DFT results

Within PBEsol on r2SCAN+rVV10 geometries, a freestanding ZnO thin film with (112̄0) orientation and 10 cation layers derived from the wurtzite structure (P63mc) (HCl uptake: 1 per 29 Å² per face) (remark: not checked against measurements) is found to have a surface energy (mean of both faces, relative to the crystal and free HCl at 0 K) of 0.09 J/m2, an energy relative to the bulk wurtzite (P63mc) phase and free HCl at 0 K of 16.3 meV per cation and an energy change from the bare film (per HCl taken up, negative if favorable) of -1.737 eV.